compound & space group & method & average electron effective mass [mₑ] \\
\hline
Mg$_2$GaPN$_4$ & Pmn2$_1$, no. 31 & r2SCAN+D3(BJ)-ATM & 0.32 \\
BaCaZnNSb & P2$_1$/m, no. 11 & WC & 0.69 \\